First-principles data

Q: What does r²SCAN give for Pd3Th (space group Pm-3m, #221)?
A: The net moment is 0.0 μB per atom.

Task: estimate the r²SCAN result for olivine-type Al2MgS4.
Answer: net moment 0.0 μB per atom